[PBEsol] ordered Cd0.2Hg0.8S in Imm2, (100) face, 4.2 Å thick film: ionization potential (IP) = 5.59 eV
[HSE03] thallium bismuth ditelluride (TlBiTe2) in R-3m, (10-10) face, 5.3 Å thick film: ionization potential (IP) = 4.91 eV
[PBE+D3(BJ)] θ-Al2O3 in C2/m, (001) surface, 10.9 Å film: ionization potential (IP) = 6.78 eV
[HSEsol] GeSiO4 in Cmmm, (010) surface, 6.2 Å film: ionization potential (IP) = 9.32 eV
[PBE] alpha-lithium metagallate in R-3m, (11-20) face, 7.3 Å thick film: ionization potential (IP) = 5.82 eV
[rev-vdW-DF2] S2 Sb2 Sn1 Te2 in R3m, 2D sheet, 1-layer slab (remark: doubtful): ionization potential (IP) = 4.74 eV
[PBE] ordered In2S2.5Se0.5 in C2, (100) face, 9.7 Å thick film: ionization potential (IP) = 5.99 eV
[HSE06] Ge2Sb2Te5 in P-1, (110) surface, 10.1 Å film (remark: doubtful: the step to a band edge, which was taken from another method's bands, may not hold here): ionization potential (IP) = 4.89 eV
[HSE06@PBE] rock-salt YN in Fm-3m, (001) surface, 7.4 Å film: ionization potential (IP) = 3.91 eV
[LDA] Al2 As2 Ga1 P1 in P3m1, (11-20) face, 5.9 Å thick film: ionization potential (IP) = 5.56 eV
[PBE] wurtzite aluminium nitride in P63mc, (10-10) face, 10.8 Å thick film: ionization potential (IP) = 5.65 eV; vs lab value: AlN (P63mc): ionisation energy = 9.5 eV (air-exposed epitaxial film, unchanged after sputter and anneal, synchrotron ARUPS)
[HSEsol] ordered HgS0.5Se0.5 in P3m1, (11-20) face, 4.3 Å thick film: ionization potential (IP) = 6.12 eV